{"compound": "gaseous AlCl2(iPr-amd)", "system": "name: dichloro(N,N'-diisopropylacetamidinato)aluminium", "method": "G0W0@ωB97X-D3(BJ)//ωB97X-D3(BJ)", "remark": "not checked against measurements", "binding energy of occupied level 2 (counted from the highest, with levels of like energy grouped) [eV]": 10.8, "binding energy of occupied level 3 (counted from the highest, with levels of like energy grouped) [eV]": 11.1, "binding energy of occupied level 4 (counted from the highest, with levels of like energy grouped) [eV]": 11.2, "binding energy of occupied level 5 (counted from the highest, with levels of like energy grouped) [eV]": 11.9, "binding energy of occupied level 6 (counted from the highest, with levels of like energy grouped) [eV]": 12.1, "binding energy of occupied level 7 (counted from the highest, with levels of like energy grouped) [eV]": 12.5}
{"compound": "gaseous Te(NMe2)(OH)", "system": "name: (dimethylamido)(hydroxo)tellurium", "method": "G0W0@ωB97X-D3(BJ)//ωB97X-D3(BJ)", "remark": "not checked against measurements", "binding energy of occupied level 2 (counted from the highest, with levels of like energy grouped) [eV]": 9.1, "binding energy of occupied level 3 (counted from the highest, with levels of like energy grouped) [eV]": 11.0, "binding energy of occupied level 4 (counted from the highest, with levels of like energy grouped) [eV]": 12.3, "binding energy of occupied level 5 (counted from the highest, with levels of like energy grouped) [eV]": 12.9, "binding energy of occupied level 6 (counted from the highest, with levels of like energy grouped) [eV]": 13.4, "binding energy of occupied level 7 (counted from the highest, with levels of like energy grouped) [eV]": 14.1}
{"compound": "gaseous GaMe(OH)2", "system": "name: dihydroxo(methyl)gallium", "method": "G0W0@ωB97X-D3(BJ)//ωB97X-D3(BJ)", "remark": "not checked against measurements", "binding energy of occupied level 2 (counted from the highest, with levels of like energy grouped) [eV]": 11.3, "binding energy of occupied level 3 (counted from the highest, with levels of like energy grouped) [eV]": 12.0, "binding energy of occupied level 4 (counted from the highest, with levels of like energy grouped) [eV]": 12.0, "binding energy of occupied level 5 (counted from the highest, with levels of like energy grouped) [eV]": 13.5, "binding energy of occupied level 6 (counted from the highest, with levels of like energy grouped) [eV]": 14.6, "binding energy of occupied level 7 (counted from the highest, with levels of like energy grouped) [eV]": 14.7}
{"compound": "gaseous InCp", "system": "name: (cyclopentadienyl)indium", "method": "G0W0@ωB97X-D3(BJ)//ωB97X-D3(BJ)", "remark": "not checked against measurements", "binding energy of occupied level 2 (counted from the highest, with levels of like energy grouped) [eV]": 9.0, "binding energy of occupied level 3 (counted from the highest, with levels of like energy grouped) [eV]": 12.9, "binding energy of occupied level 4 (counted from the highest, with levels of like energy grouped) [eV]": 13.5, "binding energy of occupied level 5 (counted from the highest, with levels of like energy grouped) [eV]": 13.8, "binding energy of occupied level 6 (counted from the highest, with levels of like energy grouped) [eV]": 17.3, "binding energy of occupied level 7 (counted from the highest, with levels of like energy grouped) [eV]": 17.8}
{"compound": "gaseous TeMe(SMe)", "system": "name: (methanethiolato)(methyl)tellurium", "method": "G0W0@ωB97X-D3(BJ)//ωB97X-D3(BJ)", "remark": "not checked against measurements", "binding energy of occupied level 2 (counted from the highest, with levels of like energy grouped) [eV]": 9.0, "binding energy of occupied level 3 (counted from the highest, with levels of like energy grouped) [eV]": 10.5, "binding energy of occupied level 4 (counted from the highest, with levels of like energy grouped) [eV]": 11.5, "binding energy of occupied level 5 (counted from the highest, with levels of like energy grouped) [eV]": 12.9, "binding energy of occupied level 6 (counted from the highest, with levels of like energy grouped) [eV]": 14.7, "binding energy of occupied level 7 (counted from the highest, with levels of like energy grouped) [eV]": 15.1}
{"compound": "gaseous GaMe2(dmp)", "system": "name: (3-dimethylaminopropyl)dimethylgallium", "method": "G0W0@ωB97X-D3(BJ)//ωB97X-D3(BJ)", "remark": "not checked against measurements", "binding energy of occupied level 2 (counted from the highest, with levels of like energy grouped) [eV]": 8.9, "binding energy of occupied level 3 (counted from the highest, with levels of like energy grouped) [eV]": 10.0, "binding energy of occupied level 4 (counted from the highest, with levels of like energy grouped) [eV]": 11.8, "binding energy of occupied level 5 (counted from the highest, with levels of like energy grouped) [eV]": 11.9, "binding energy of occupied level 6 (counted from the highest, with levels of like energy grouped) [eV]": 12.8, "binding energy of occupied level 7 (counted from the highest, with levels of like energy grouped) [eV]": 13.1}
{"compound": "gaseous PbI2", "system": "name: lead diiodide", "method": "G0W0@ωB97X-D3(BJ)//ωB97X-D3(BJ)", "remark": "not checked against measurements", "binding energy of occupied level 2 (counted from the highest, with levels of like energy grouped) [eV]": 9.5, "binding energy of occupied level 3 (counted from the highest, with levels of like energy grouped) [eV]": 10.0, "binding energy of occupied level 4 (counted from the highest, with levels of like energy grouped) [eV]": 10.4, "binding energy of occupied level 5 (counted from the highest, with levels of like energy grouped) [eV]": 10.9, "binding energy of occupied level 6 (counted from the highest, with levels of like energy grouped) [eV]": 16.2, "binding energy of occupied level 7 (counted from the highest, with levels of like energy grouped) [eV]": 20.5}
{"compound": "gaseous AlH2Me", "system": "name: dihydrido(methyl)aluminium", "method": "G0W0@ωB97X-D3(BJ)//ωB97X-D3(BJ)", "remark": "not checked against measurements", "binding energy of occupied level 2 (counted from the highest, with levels of like energy grouped) [eV]": 11.2, "binding energy of occupied level 3 (counted from the highest, with levels of like energy grouped) [eV]": 14.2, "binding energy of occupied level 4 (counted from the highest, with levels of like energy grouped) [eV]": 14.4, "binding energy of occupied level 5 (counted from the highest, with levels of like energy grouped) [eV]": 22.2}
{"compound": "gaseous ZnHCl", "system": "name: chlorohydridozinc", "method": "G0W0@ωB97X-D3(BJ)//ωB97X-D3(BJ)", "remark": "not checked against measurements", "binding energy of occupied level 2 (counted from the highest, with levels of like energy grouped) [eV]": 12.0, "binding energy of occupied level 3 (counted from the highest, with levels of like energy grouped) [eV]": 13.4, "binding energy of occupied level 4 (counted from the highest, with levels of like energy grouped) [eV]": 18.3, "binding energy of occupied level 5 (counted from the highest, with levels of like energy grouped) [eV]": 18.3, "binding energy of occupied level 6 (counted from the highest, with levels of like energy grouped) [eV]": 24.4}
{"compound": "gaseous ZnH(NEtMe)", "system": "name: (ethylmethylamido)hydridozinc", "method": "G0W0@ωB97X-D3(BJ)//ωB97X-D3(BJ)", "remark": "not checked against measurements", "binding energy of occupied level 2 (counted from the highest, with levels of like energy grouped) [eV]": 10.8, "binding energy of occupied level 3 (counted from the highest, with levels of like energy grouped) [eV]": 12.0, "binding energy of occupied level 4 (counted from the highest, with levels of like energy grouped) [eV]": 12.5, "binding energy of occupied level 5 (counted from the highest, with levels of like energy grouped) [eV]": 12.7, "binding energy of occupied level 6 (counted from the highest, with levels of like energy grouped) [eV]": 13.4, "binding energy of occupied level 7 (counted from the highest, with levels of like energy grouped) [eV]": 14.3}
{"compound": "gaseous GaF2I", "system": "name: difluoroiodogallium", "method": "G0W0@ωB97X-D3(BJ)//ωB97X-D3(BJ)", "remark": "not checked against measurements", "binding energy of occupied level 2 (counted from the highest, with levels of like energy grouped) [eV]": 12.8, "binding energy of occupied level 3 (counted from the highest, with levels of like energy grouped) [eV]": 14.6, "binding energy of occupied level 4 (counted from the highest, with levels of like energy grouped) [eV]": 15.2, "binding energy of occupied level 5 (counted from the highest, with levels of like energy grouped) [eV]": 15.6, "binding energy of occupied level 6 (counted from the highest, with levels of like energy grouped) [eV]": 17.3, "binding energy of occupied level 7 (counted from the highest, with levels of like energy grouped) [eV]": 22.2}
{"compound": "gaseous Ca(allyl)2", "system": "name: bis(allyl)calcium", "method": "G0W0@ωB97X-D3(BJ)//ωB97X-D3(BJ)", "remark": "not checked against measurements", "binding energy of occupied level 2 (counted from the highest, with levels of like energy grouped) [eV]": 10.9, "binding energy of occupied level 3 (counted from the highest, with levels of like energy grouped) [eV]": 11.5, "binding energy of occupied level 4 (counted from the highest, with levels of like energy grouped) [eV]": 12.6, "binding energy of occupied level 5 (counted from the highest, with levels of like energy grouped) [eV]": 13.1, "binding energy of occupied level 6 (counted from the highest, with levels of like energy grouped) [eV]": 14.4, "binding energy of occupied level 7 (counted from the highest, with levels of like energy grouped) [eV]": 15.8}
{"compound": "gaseous AlCl(NH3)", "system": "name: amminechloroaluminium", "method": "G0W0@ωB97X-D3(BJ)//ωB97X-D3(BJ)", "remark": "not checked against measurements", "binding energy of occupied level 2 (counted from the highest, with levels of like energy grouped) [eV]": 11.0, "binding energy of occupied level 3 (counted from the highest, with levels of like energy grouped) [eV]": 12.4, "binding energy of occupied level 4 (counted from the highest, with levels of like energy grouped) [eV]": 14.6, "binding energy of occupied level 5 (counted from the highest, with levels of like energy grouped) [eV]": 18.4, "binding energy of occupied level 6 (counted from the highest, with levels of like energy grouped) [eV]": 23.6, "binding energy of occupied level 7 (counted from the highest, with levels of like energy grouped) [eV]": 29.4}
{"compound": "gaseous SnCp2", "system": "name: bis(cyclopentadienyl)tin", "method": "G0W0@ωB97X-D3(BJ)//ωB97X-D3(BJ)", "remark": "not checked against measurements", "binding energy of occupied level 2 (counted from the highest, with levels of like energy grouped) [eV]": 9.2, "binding energy of occupied level 3 (counted from the highest, with levels of like energy grouped) [eV]": 9.2, "binding energy of occupied level 4 (counted from the highest, with levels of like energy grouped) [eV]": 12.8, "binding energy of occupied level 5 (counted from the highest, with levels of like energy grouped) [eV]": 13.2, "binding energy of occupied level 6 (counted from the highest, with levels of like energy grouped) [eV]": 13.3, "binding energy of occupied level 7 (counted from the highest, with levels of like energy grouped) [eV]": 13.5}